Within ωB97M-V/C-PCM//B3LYP-D4 with no outer waters, the formation of [CdCl₃(H₂O)₃]⁻ from [CdCl₂(H₂O)₄] and Cl⁻ in water with release of H₂O (remark: the same calculation in ωB97M-V/SMD missed its lab check) is found to have a lg K for complex formation at 25 °C of 3.9.
the substitution of H₃SiO₄⁻ for H₂O in aqueous [Bi(H₂O)₈]³⁺ to form [Bi(H₃SiO₄)(H₂O)₇]²⁺ (ligand, in any protonation state: silicate) was studied in ωB97M-V/SMD//B3LYP-D4 with 12 explicit outer waters (remark: this method missed its lab check; the method's mean absolute error on like measurements is 1.8 log units), where its lg K for complex formation at 25 °C equals 6.1 and its standard reaction free energy ΔG° at 25 °C equals -34.8 kJ/mol.
Within r²SCAN-D4/SMD//B3LYP-D4 with no outer waters, the aqueous equilibrium [SnF3]⁻ + F⁻ ⇌ [SnF4]²⁻ (remark: the same calculation in ωB97M-V/SMD missed its lab check; the method's mean absolute error on like measurements is 8.8 log units) is found to have a lg K for complex formation at 25 °C of 2.6.
the aqueous equilibrium [ZrCl3(H2O)4]⁺ + Cl⁻ ⇌ [ZrCl4(H2O)2] + 2 H2O was studied in ωB97M-V/C-PCM//B3LYP-D4 with no outer waters (remark: the same calculation in ωB97M-V/SMD missed its lab check), where its lg K for complex formation at 25 °C equals 6.8.
the reaction [La(H₂O)₉]³⁺ + F⁻ ⇌ [LaF(H₂O)₈]²⁺ + H₂O in aqueous solution was studied in ωB97M-V/SMD//B3LYP-D4 with no outer waters (remark: this method missed its lab check; the method's mean absolute error on like measurements is 8.1 log units), where its lg K for complex formation at 25 °C equals 14.3 and its standard reaction free energy ΔG° at 25 °C equals -81.6 kJ/mol.
Within r²SCAN-D4/SMD//B3LYP-D4 with 12 explicit outer waters, the formation of [CaF(H₂O)₇]⁺ from [Ca(H₂O)₈]²⁺ and F⁻ in water with loss of H₂O (remark: the same calculation in ωB97M-V/SMD missed its lab check; the method's mean absolute error on like measurements is 1.9 log units) is found to have a lg K for complex formation at 25 °C of 3.7.
the substitution of H₃SiO₄⁻ for H₂O in aqueous [Ga(H₂O)₆]³⁺ to form [Ga(H₃SiO₄)(H₂O)₅]²⁺ (ligand, in any protonation state: silicate) was studied in ωB97M-V/SMD//B3LYP-D4 with no outer waters (remark: this method missed its lab check; the method's mean absolute error on like measurements is 8.1 log units), where its lg K for complex formation at 25 °C equals 19.6 and its standard reaction free energy ΔG° at 25 °C equals -111.9 kJ/mol.
Within r²SCAN-D4/SMD//B3LYP-D4 with no outer waters, the aqueous equilibrium [Ca(H2O)9]²⁺ + C2H3O2⁻ ⇌ [Ca(C2H3O2)(H2O)6]⁺ + 3 H2O (ligand, in any protonation state: acetate) (remark: the same calculation in ωB97M-V/SMD missed its lab check; the method's mean absolute error on like measurements is 8.8 log units) is found to have a lg K for complex formation at 25 °C of 8.3.
Within PBE0-D3(BJ)/SMD//B3LYP-D4 with 12 explicit outer waters, [Ru(H₂O)₆]3+ + C₂H₄NO₂- = [Ru(C₂H₄NO₂)(H₂O)₄]2+ + 2 H₂O (aqueous) (ligand, in any protonation state: acetohydroxamate) (remark: the same calculation in ωB97M-V/SMD missed its lab check; the method's mean absolute error on like measurements is 2.2 log units) is found to have a lg K for complex formation at 25 °C of 14.2.
Within r²SCAN-D4/SMD//B3LYP-D4 with 12 explicit outer waters, the aqueous equilibrium [Mg(H2O)6]²⁺ + C2H4O7P2⁴⁻ ⇌ [Mg(C2H4O7P2)(H2O)4]²⁻ + 2 H2O (ligand, in any protonation state: 1-hydroxyethane-1,1-diphosphonate) (remark: the same calculation in ωB97M-V/SMD missed its lab check; the method's mean absolute error on like measurements is 1.9 log units) is found to have a lg K for complex formation at 25 °C of 11.1.
the aqueous equilibrium [VO(H2O)5]²⁺ + F⁻ ⇌ [VOF(H2O)4]⁺ + H2O was studied in PBE0-D3(BJ)/SMD//B3LYP-D4 with no outer waters (remark: the same calculation in ωB97M-V/SMD missed its lab check; the method's mean absolute error on like measurements is 8.8 log units), where its lg K for complex formation at 25 °C equals 22.3.
Within ωB97M-V/SMD//B3LYP-D4 with no outer waters, the formation of [Co(C₃H₄N₂)₂(H₂O)₄]²⁺ from [Co(C₃H₄N₂)(H₂O)₅]²⁺ and C₃H₄N₂ in aqueous solution with release of H₂O (ligand, in any protonation state: pyrazole) (remark: this method missed its lab check; the method's mean absolute error on like measurements is 8.1 log units) is found to have a lg K for complex formation at 25 °C of 1.5 and a standard reaction free energy ΔG° at 25 °C of -8.5 kJ/mol.
[Sc(H₂O)₇]3+ + HO₂- = [Sc(HO₂)(H₂O)₅]2+ + 2 H₂O (aqueous) (ligand, in any protonation state: peroxide) was studied in PBE0-D3(BJ)/SMD//B3LYP-D4 with no outer waters (remark: the same calculation in ωB97M-V/SMD missed its lab check; the method's mean absolute error on like measurements is 8.8 log units), where its lg K for complex formation at 25 °C equals 24.6.
the substitution of NCS⁻ for H₂O in aqueous [In(H₂O)₆]³⁺ to form [In(NCS)(H₂O)₅]²⁺ (ligand, in any protonation state: thiocyanate) was studied in r²SCAN-D4/SMD//B3LYP-D4 with 12 explicit outer waters (remark: the same calculation in ωB97M-V/SMD missed its lab check; the method's mean absolute error on like measurements is 1.9 log units), where its lg K for complex formation at 25 °C equals 2.8.
Within ωB97M-V/C-PCM//B3LYP-D4 with no outer waters, the aqueous binding of C₂O₄²⁻ to [Mg(H₂O)₆]²⁺ yielding [Mg(C₂O₄)(H₂O)₄] + 2 H₂O (ligand, in any protonation state: oxalate) (remark: the same calculation in ωB97M-V/SMD missed its lab check) is found to have a lg K for complex formation at 25 °C of 17.7.
Within r²SCAN-D4/SMD//B3LYP-D4 with 12 explicit outer waters, [Ru(H₂O)₆]3+ + C₁₀H₈N₂ = [Ru(C₁₀H₈N₂)(H₂O)₄]3+ + 2 H₂O (aqueous) (ligand, in any protonation state: 2,2′-bipyridine) (remark: the same calculation in ωB97M-V/SMD missed its lab check; the method's mean absolute error on like measurements is 1.9 log units) is found to have a lg K for complex formation at 25 °C of 20.9.
[Ce(H₂O)₈]3+ + HO₂- = [Ce(HO₂)(H₂O)₆]2+ + 2 H₂O (aqueous) (ligand, in any protonation state: peroxide) was studied in r²SCAN-D4/SMD//B3LYP-D4 with no outer waters (remark: the same calculation in ωB97M-V/SMD missed its lab check; the method's mean absolute error on like measurements is 8.8 log units; Ce's f orbital was held fixed, which can move it by several kJ/mol), where its lg K for complex formation at 25 °C equals 16.1.
Within DLPNO-CCSD(T)/CBS//B3LYP-D4 plus ωB97M-V/SMD solvation with no outer waters, the reaction [Bi(H₂O)₈]³⁺ + Cl⁻ ⇌ [BiCl(H₂O)₇]²⁺ + H₂O in aqueous solution (remark: the same calculation in ωB97M-V/SMD missed its lab check; the method's mean absolute error on like measurements is 9.5 log units) is found to have a lg K for complex formation at 25 °C of 14.6.
the formation of [Ni(CH₅N)(H₂O)₅]²⁺ from [Ni(H₂O)₆]²⁺ and CH₅N in aqueous solution with release of H₂O (ligand, in any protonation state: methylamine) was studied in r²SCAN-D4/SMD//B3LYP-D4 with 12 explicit outer waters (remark: the same calculation in ωB97M-V/SMD missed its lab check; the method's mean absolute error on like measurements is 1.9 log units), where its lg K for complex formation at 25 °C equals 5.3.
Within PBE0-D3(BJ)/SMD//B3LYP-D4 with no outer waters, ScCl(H₂O)₇²⁺ + Cl⁻ = ScCl₂(H₂O)₅⁺ + 2 H₂O (aqueous) (remark: the same calculation in ωB97M-V/SMD missed its lab check; the method's mean absolute error on like measurements is 8.8 log units) is found to have a lg K for complex formation at 25 °C of 10.0.
the aqueous equilibrium [Ru(C3H4N2)(H2O)5]³⁺ + C3H4N2 ⇌ [Ru(C3H4N2)2(H2O)4]³⁺ + H2O (ligand, in any protonation state: pyrazole) was studied in ωB97M-V/C-PCM//B3LYP-D4 with no outer waters (remark: the same calculation in ωB97M-V/SMD missed its lab check), where its lg K for complex formation at 25 °C equals 9.3.
Within r²SCAN-D4/SMD//B3LYP-D4 with no outer waters, the aqueous equilibrium [YF4(H2O)3]⁻ + F⁻ ⇌ [YF5(H2O)]²⁻ + 2 H2O (remark: the same calculation in ωB97M-V/SMD missed its lab check; the method's mean absolute error on like measurements is 8.8 log units) is found to have a lg K for complex formation at 25 °C of 12.6.
Within ωB97M-V/SMD//B3LYP-D4 with 12 explicit outer waters, the reaction [Sc(HO₂)₂(H₂O)₄]⁺ + HO₂⁻ ⇌ [Sc(HO₂)₃(H₂O)₃] + H₂O in water (ligand, in any protonation state: peroxide) (remark: this method missed its lab check; the method's mean absolute error on like measurements is 1.8 log units) is found to have a lg K for complex formation at 25 °C of 3.2 and a standard reaction free energy ΔG° at 25 °C of -18.1 kJ/mol.
the reaction [Zn(H₂O)₆]²⁺ + C₂H₇NO ⇌ [Zn(C₂H₇NO)(H₂O)₄]²⁺ + 2 H₂O in aqueous solution (ligand, in any protonation state: ethanolamine) was studied in ωB97M-V/C-PCM//B3LYP-D4 with no outer waters (remark: the same calculation in ωB97M-V/SMD missed its lab check), where its lg K for complex formation at 25 °C equals 7.8.
Within ωB97M-V/SMD//B3LYP-D4 with no outer waters, the aqueous equilibrium [Ru(H2O)6]³⁺ + C9H6NO⁻ ⇌ [Ru(C9H6NO)(H2O)4]²⁺ + 2 H2O (ligand, in any protonation state: 8-hydroxyquinolinate) (remark: this method missed its lab check; the method's mean absolute error on like measurements is 8.1 log units) is found to have a lg K for complex formation at 25 °C of 35.8 and a standard reaction free energy ΔG° at 25 °C of -204.5 kJ/mol.
the aqueous equilibrium [Sr(H2O)9]²⁺ + NH2OH ⇌ [Sr(NH2OH)(H2O)7]²⁺ + 2 H2O (ligand, in any protonation state: hydroxylamine) was studied in ωB97M-V/SMD//B3LYP-D4 with no outer waters (remark: this method missed its lab check; the method's mean absolute error on like measurements is 8.1 log units), where its lg K for complex formation at 25 °C equals -0.5 and its standard reaction free energy ΔG° at 25 °C equals 3.1 kJ/mol.
the formation of [Ni(C₂H₃O₃)(H₂O)₄]⁺ from [Ni(H₂O)₆]²⁺ and C₂H₃O₃⁻ with release of 2 H₂O in aqueous solution (ligand, in any protonation state: glycolate) was studied in LC-ωPBE-D3(BJ)/SMD//B3LYP-D4 with no outer waters (remark: the same calculation in ωB97M-V/SMD missed its lab check; the method's mean absolute error on like measurements is 8.8 log units), where its lg K for complex formation at 25 °C equals 7.7.
the aqueous equilibrium [Co(H2O)6]³⁺ + C2H4NO2⁻ ⇌ [Co(C2H4NO2)(H2O)4]²⁺ + 2 H2O (ligand, in any protonation state: glycinate) was studied in r²SCAN-D4/SMD//B3LYP-D4 with 12 explicit outer waters (remark: the same calculation in ωB97M-V/SMD missed its lab check; the method's mean absolute error on like measurements is 1.9 log units), where its lg K for complex formation at 25 °C equals 19.2.
the formation of [Pb(NH₃)₅]²⁺ from [Pb(NH₃)₄(H₂O)]²⁺ and NH₃ in aqueous solution with release of H₂O was studied in r²SCAN-D4/SMD//B3LYP-D4 with no outer waters (remark: the same calculation in ωB97M-V/SMD missed its lab check; the method's mean absolute error on like measurements is 8.8 log units), where its lg K for complex formation at 25 °C equals 0.1.
Within r²SCAN-D4/SMD//B3LYP-D4 with 12 explicit outer waters, the formation of [Fe(C₂H₄NO₂)(H₂O)₄]⁺ from [Fe(H₂O)₆]²⁺ and C₂H₄NO₂⁻ with release of 2 H₂O in aqueous solution (ligand, in any protonation state: glycinate) (remark: the same calculation in ωB97M-V/SMD missed its lab check; the method's mean absolute error on like measurements is 1.9 log units) is found to have a lg K for complex formation at 25 °C of 4.5.
the aqueous equilibrium [AuBr2(H2O)2]⁺ + Br⁻ ⇌ [AuBr3(H2O)] + H2O was studied in ωB97M-V/SMD//B3LYP-D4 with 12 explicit outer waters plus a DLPNO-CCSD(T) correction found without them (remark: the same calculation in ωB97M-V/SMD missed its lab check; the method's mean absolute error on like measurements is 2.3 log units), where its lg K for complex formation at 25 °C equals 7.5.
Within r²SCAN-D4/SMD//B3LYP-D4 with no outer waters, the aqueous equilibrium [CeF(H2O)7]²⁺ + F⁻ ⇌ [CeF2(H2O)6]⁺ + H2O (remark: the same calculation in ωB97M-V/SMD missed its lab check; the method's mean absolute error on like measurements is 8.8 log units; Ce's f orbital was held fixed, which can move it by several kJ/mol) is found to have a lg K for complex formation at 25 °C of 16.5.